{"formula": "zinc-blende cadmium monosulfide", "sg": "F-43m, cubic", "case": "interstitial nitrogen atom", "xc": "DFT-HSE06", "shortest N–S separation, defect charge +1 [Å]": 1.57, "shortest N–S separation, defect charge 0 [Å]": 1.66}
{"formula": "the gas-phase reaction GeCpCl3 → GeCpCl2 + Cl", "xc": "a collision-limit estimate on ωB97M-V//PBE0-D3(BJ)", "remark": "not checked against measurements", "upper-bound log10 k(p→∞) at 200 °C, with k in s⁻¹": -24.7, "upper-bound log10 k(p→∞) at 300 °C, with k in s⁻¹": -17.3, "upper-bound log10 k(p→∞) at 400 °C, with k in s⁻¹": -12.1}
{"formula": "tetragonal Hf₀.₅Zr₀.₅O₂:Ge (P42/nmc, Ge at 6.25% of cations)", "case": "epitaxially strained to the (001) plane of the polar phase at -2% biaxial strain, in its own lowest-energy orientation, single Hf₁₅Zr₁₅Ge₂O₆₄ SQS", "xc": "DFT-r2SCAN", "remark": "not checked against measurements", "short lattice constant of the pseudocubic cell [Å]": 4.928, "pseudocubic lattice parameter bpc, with apc ≤ bpc ≤ cpc [Å]": 5.117, "long-axis lattice parameter of the pseudocubic cell [Å]": 5.196}
{"formula": "interstitially dissolved N at the [1-10] symmetric tilt Σ3 (112) grain boundary in CsCl-type NiAl", "case": "area per solute atom of 0.80 nm²", "xc": "DFT-PBEsol", "remark": "not checked against measurements", "E_seg,min (bulk interstitial reference in NiAl, negative = bound) [eV]": -0.65}
{"formula": "InGaZnO₄ (amorphous, quench rate = 270 K/ps)", "case": "O atom (bonded to 4 Zn; 2.61 Å from the defect) at an O vacancy holding one H (charge -1; as H on metal; the missing O was bonded to 2 In and 1 Ga; nearest metals Zn at 1.7 Å, In at 2.0 Å, In at 2.5 Å, Zn at 3.0 Å and Ga at 3.5 Å)", "xc": "DFT-r2SCAN", "remark": "such values missed their lab check; a learned potential made the glass; it may ionize in a larger cell; metals trap two of the electrons, and in HSE06 such forms are almost never as stable as charge +1", "¹⁷O quadrupole coupling constant (C_Q) [MHz]": -2.78, "electric field gradient asymmetry parameter": 0.46}
{"formula": "hafnium(IV) silicate (HfSiO₄)", "sg": "I4₁/amd, tetragonal", "case": "hafnium monovacancy, charge +1, spin 1/2, about C1 symmetry, nucleus: Si with 4 O at 1.60 to 1.70 Å, 1.7 Å from the atom with the most spin", "xc": "r2SCAN on HSE06 geometries", "remark": "the state is in doubt; the isotropic part lacks core polarization", "isotropic part of the ²⁹Si hyperfine tensor [MHz]": 32.9, "anisotropic part b of the silicon-29 hyperfine interaction (where A∥ = a + 2b) [MHz]": -0.84}
{"formula": "Al(CH₃CH(CH₂)CH₃)2* + TiBr₄* → Al(CH₃CH(CH₂)CH₃)2Br* + TiBr₃* on the Al-terminated γ-TiAl(110) surface", "xc": "harmonic transition-state theory on rev-vdW-DF2", "remark": "this method missed its lab check on barriers; the program warned about an electronic state; close to its periodic image, so may depend on the cell's size; a lower minimum lies just before the saddle", "log10 of the forward rate coefficient in s⁻¹ per surface site at 200 °C, for unit coverages of the reactants": 9.9, "log10 of the forward rate coefficient in s⁻¹ per surface site at 300 °C, for unit coverages of the reactants": 10.4, "log10 of the forward rate coefficient in s⁻¹ per surface site at 400 °C, for unit coverages of the reactants": 10.7}
{"formula": "methyl-terminated amorphous SiO₂ with residual OH (2.8 Si-CH₃ and 1.4 OH per nm²), a model of SiOCH", "case": "tricarbonyl(2,3-dimethylbutadiene)ruthenium adsorbed on a full inhibitor layer of acetic acid (bound by AcOH + OH* → C2H3O2* + H2O; 0.7 per nm²), at a gas pressure of 10 Pa, in a 1.45 nm² simulation cell", "xc": "transition-state theory on rev-vdW-DF2//r2SCAN+rVV10", "remark": "not checked against measurements; one patch of a glass that a learned potential made; the slab may have a lower form; with estimated vibrations", "log10(equilibrium coverage) of the molecularly adsorbed species at 250 °C, as a fraction of sites and with reactions neglected": -10.4}
{"formula": "isolated system of one neutral strontium atom and one neutral iridium atom", "case": "spin-polarized (unrestricted), lowest state found", "xc": "scalar-relativistic r2SCAN", "net number of unpaired electrons at 0.35 Å": 3, "net number of unpaired electrons at 0.4 Å": 3, "net number of unpaired electrons at 0.45 Å": 1, "net number of unpaired electrons at 0.5 Å": 1, "net number of unpaired electrons at 0.6 Å": 1, "net number of unpaired electrons at 0.7 Å": 1}
{"formula": "CsHg", "sg": "P-1, triclinic", "case": "r2SCAN-optimized geometry with lattice parameters a < b < c", "xc": "DFT-HSE06", "mean Fermi velocity vF [×10⁵ m/s]": 3.88}
{"formula": "dissociation of Al(SiH₃)Cl₂ into Al(SiH₃)Cl and Cl in the gas phase", "xc": "ωB97M-V//ωB97X-D3(BJ)", "remark": "not checked against measurements", "BDE at 0 K [eV]": 5.04}
{"formula": "elemental silicon (Si)", "case": "cobalt on a lattice site, zero net charge, N↑ − N↓ = 1", "xc": "DFT-PBEsol", "remark": "rough, as its electronic state depends on the k-points", "on-site force constant of Co along the softest direction [eV/Å²]": 12.7, "on-site IFC of Co (intermediate axis) [eV/Å²]": 12.7, "on-site spring constant k_max of cobalt in the direction of greatest stiffness [eV/Å²]": 15.7}
{"formula": "step in which adsorbed TiF₄ and adsorbed SiCl₃ react to give adsorbed TiF₃ and adsorbed SiCl₃F on Si-terminated C54-TiSi₂(111)", "xc": "harmonic transition-state theory on r2SCAN+rVV10//rev-vdW-DF2", "remark": "the same calculation in rev-vdW-DF2 missed its lab check on barriers; a lower path, on which other bonds change too, may exist; further bonds break past the saddle", "log10 of the forward rate coefficient in s⁻¹ per surface site at 200 °C, for unit coverages of the reactants": -3.8, "log10 of the forward rate coefficient in s⁻¹ per surface site at 300 °C, for unit coverages of the reactants": -1.3, "log10 of the forward rate coefficient in s⁻¹ per surface site at 400 °C, for unit coverages of the reactants": 0.4, "log10 kb (s⁻¹ per site, unit coverages) at 300 °C": -0.9}
{"formula": "elementary step CH₂CC* + O* → CHCC* + OH* on Ru(0001)", "xc": "optB88-vdW//rev-vdW-DF2", "remark": "the same calculation in rev-vdW-DF2 missed its lab check", "activation barrier from reactants adsorbed at infinite separation [eV]": 1.76}
{"formula": "NbPSe", "sg": "Immm, orthorhombic", "case": "r2SCAN-optimized geometry with lattice parameters a < b < c", "xc": "PBEsol + Boltzmann transport with a constant mean free path", "remark": "the same calculation in r2SCAN missed its lab check; so anisotropic that a polycrystal's value can lie far from the mean", "Hall carrier concentration nH at 295 K (from the magnitude of the mean RH) [×10²² cm⁻³]": 2.25, "Hall mobility μH at 295 K per nanometer of mean free path [cm2/V·s]": 1.29}
{"formula": "non-defect In-O bond near the interface of a-InGaZnO₄ covered by a-Al₂O₃", "case": "3.3 Å into the amorphous InGaZnO4 from interface 2, total charge 0, reaction: In-O + HF → In-F + H-O", "xc": "DFT-r2SCAN", "remark": "one path at one site in one model; the start was held apart, and is no minimum; the start is hardly a minimum; more than one step, with one saddle converged; the path dips below its start; only H's modes are counted; not checked against measurements", "vibrational zero-point term in the forward activation barrier for ¹H [eV]": 0.028, "ZPE correction to the forward barrier (D) [eV]": 0.020, "ΔZPE of the reverse barrier with hydrogen [eV]": -0.015, "zero-point correction to the reverse barrier with deuterium [eV]": -0.011, "zero-point energy contribution to ΔE of reaction, with hydrogen [eV]": 0.043, "ΔZPE of reaction for D [eV]": 0.031}
{"formula": "breakdown of B2 already adsorbed on mixed aluminum/scandium-terminated Al₃Sc(111) into 2 adsorbed boron atoms", "xc": "r2SCAN+rVV10//rev-vdW-DF2", "remark": "the same calculation in rev-vdW-DF2 missed its lab check; the surface itself rearranges; an adsorbed atom has sunk below the surface; the saddle has no imaginary mode on a rigid slab", "activation energy from the adsorbed reactant [eV]": 2.92}
{"formula": "aqueous cleavage of the Si-O bond of SiH-O at a corner of the cage Si4O6, whose other corners bear H (a cluster model of hydrogen silsesquioxane) by F⁻", "case": "3 additional explicit water molecules, 1 M etchant, associative mechanism", "xc": "r2SCAN-D4/SMD//B3LYP-D4", "remark": "this method missed its lab check; no saddle was found, so a constrained structure stands in for it; in ωB97M-V/SMD it lies below a neighboring minimum, so is no barrier from that side", "free energy of the Si–F bond-forming transition state TS1 relative to the isolated reactants at 25 °C [kJ mol⁻¹]": 36.1}
{"formula": "pentamolybdenum trisilicide (Mo₅Si₃)", "sg": "I4/mcm, tetragonal", "case": "(100) slab, outer planes as cut: Mo2/Si2/Mo2/Mo2 at depths of 0.0/0.9/1.4/1.9 Å, axes: 9.7 × 9.7 × 4.9 Å", "xc": "RPBE//rev-vdW-DF2", "remark": "not checked against measurements", "surface energy (at mid-range chemical potentials) [J/m2]": 2.70}
{"formula": "cyclo[CH₂CH₂CH₂CH₂CH₂] on Si-terminated IrSi(011) (axes b < a < c)", "xc": "detailed balance with unit sticking on r2SCAN+rVV10//rev-vdW-DF2", "remark": "the same calculation in rev-vdW-DF2 missed its lab check on binding energies", "log10 of the thermal desorption rate constant k_des in s⁻¹ at 200 °C": 10.3, "log10 of the thermal desorption rate constant k_des in s⁻¹ at 300 °C": 11.3, "log10 of the thermal desorption rate constant k_des in s⁻¹ at 400 °C": 11.9}
{"formula": "the gas-phase dissociative electron attachment e⁻ + Se(CF3)Cl → Se(CF3) + Cl⁻", "xc": "CCSD(T)//ωB97X-D3(BJ)", "remark": "not checked against measurements", "thermodynamic threshold (T = 0 K) [eV]": -0.97}
{"formula": "As dangling bond (backed by one As, one Ga and one In) with O in place of the As near the interface of Al2O3 on As-terminated In0.5Ga0.5As(001)", "case": "in the In₀.₅Ga₀.₅As, 0.9 Å away from interface 1 with Al₂O₃, top (001) face, arsenic termination", "xc": "DFT-r2SCAN", "remark": "one site in one model; includes a wider rearrangement of the stack; not checked against measurements", "passivation reaction energy (negative if exothermic) exchanging atoms with O2 molecules and grey As (Fermi level at mid-gap of In0.5Ga0.5As) [eV]": -1.67}
{"formula": "amorphous InGaZnO_x (In/Ga/Zn molar ratio 2/1/2)", "case": "O atom (bonded to 3 Zn; 2.51 Å from the defect) at interstitial H (charge -1; as H on metal; nearest metals Zn at 1.5 Å, Zn at 1.9 Å, Zn at 2.3 Å, In at 2.7 Å and Zn at 3.3 Å)", "xc": "DFT-r2SCAN", "remark": "not checked against measurements; a learned potential made the glass; usually not the lowest form at this charge; includes a lasting rearrangement of the glass; without the cell's charged background, about 0.2 eV higher per unit of positive charge; with the core hole its sign may differ", "ΔEB(O 1s, initial state) with respect to the pristine-film O average [eV]": -0.62, "initial-state chemical shift of the O 1s XPS binding energy from the same atom's defect-free value [eV]": -0.10}
{"formula": "the second transition state in the aqueous cleavage of the Si-Si bond of SiH(OH)-SiH2 in the ring SiH(OH)(SiH2)3 (a cluster model of amorphous silicon) by HF", "case": "3 further explicit waters, etchant at 1 mol/L, associative path; at this point: Si-Si breaks", "xc": "B3LYP-D4/C-PCM", "silicon–silicon separation along the bond to the leaving group [Å]": 3.010, "magnitude of the imaginary frequency ν‡ [1/cm]": 111}
{"formula": "antipolar orthorhombic (Pbca) ZrO2 with Ge on 6.25% of the cation sites and uncompensated vacancies on 3.12% of the O sites", "case": "stress-free, one quasi-random Zr30Ge2O62 cell", "xc": "HSE06 on r2SCAN+rVV10 geometries", "remark": "not checked against measurements", "calculated band-gap energy (counting any defect levels) [eV]": 3.61}
{"formula": "clean β-Si₃N₄(0001) surface", "case": "Cl atom (bonded to Si of the surface) of reacted AlMe2Cl (split into Al (on N), 2 × CH3 (on Si) and Cl (on Si)), surface concentration Γ = 0.67 nm⁻²", "xc": "r2SCAN on r2SCAN+rVV10 geometries", "remark": "the surface is metastable, as it has a lower form; other products may be lower", "Bader atomic charge q(Cl) in the electronic ground state [e]": -0.76, "QTAIM charge of Cl in the presence of the core hole, including the hole's charge [e]": 0.00, "adsorbate Bader electron gain in the core-hole state (overstates charge transfer)": 0.23}
{"formula": "surface decomposition of SiClI* to SiI* + Cl* on the Si termination of Mo₃Si(110)", "xc": "r2SCAN+rVV10//rev-vdW-DF2", "remark": "the same calculation in rev-vdW-DF2 missed its lab check", "activation energy from the adsorbed reactant [eV]": 0.61}
{"formula": "isolated system of one neutral tin atom and one neutral tantalum atom", "case": "lowest-energy state found, with respect to the isolated atoms", "xc": "scalar-relativistic CCSD(T)", "remark": "not checked against measurements; lacks spin-orbit coupling, which matters here; less sure, as one determinant describes the pair poorly", "interaction potential at an internuclear distance of 1.6 Å [eV]": 22.24}
{"formula": "polar Pca2₁ Hf₀.₅Zr₀.₅O₂ containing Tb on 12.5% of cation sites together with compensating O-site vacancies on 3.12% of O sites", "case": "zero stress, single Hf₁₄Zr₁₄Tb₄O₆₂ SQS, single domain, axis 1 ∥ long axis, axis 3 ∥ P (fluorite reference)", "xc": "r2SCAN+rVV10", "frozen-ion elastic constant C33 [GPa]": 421}
{"formula": "dissociation of adsorbed Ti(NH₂)F into adsorbed Ti(NH₂) and F on the N/Ti-terminated TiN(100) surface", "xc": "harmonic transition-state theory on optB88-vdW//rev-vdW-DF2", "remark": "the same calculation in rev-vdW-DF2 missed its lab check on barriers", "log10(kf/s⁻¹) at 200 °C": -6.1, "log10(kf/s⁻¹) at 300 °C": -2.6, "log10(kf/s⁻¹) at 400 °C": -0.1, "log10 kb (s⁻¹ per site, unit coverages) at 300 °C": 10.9}
{"formula": "gas-phase dissociative electron attachment e⁻ + SnH(OMe)2 → Sn(OMe)2⁻ + H", "xc": "B2GP-PLYP-D3(BJ)//ωB97X-D3(BJ)", "remark": "not checked against measurements", "thermodynamic threshold (T = 0 K) [eV]": 0.15}
{"formula": "O/fcc Cu(110) (ordered, one O atom per 1×1 cell)", "case": "primitive 2D unit cell of the surface", "xc": "PBEsol + Boltzmann transport", "remark": "the same calculation in r2SCAN missed its lab check; the layer's order was imposed; the layer has no moiré or disorder to scatter from", "complement of the specularity parameter, 1 - p (0 for specular scattering)": 0.271, "resistivity size-effect coefficient per surface, Δρ × t, thick-film limit, average over current directions [μΩ cm nm]": 3.55, "one surface's contribution to (ρ − ρ0)d in a thick film with current along [1-10] [μΩ cm nm]": 3.00, "one surface's contribution to (ρ − ρ0)d in a thick film with current along [001] [μΩ cm nm]": 4.11}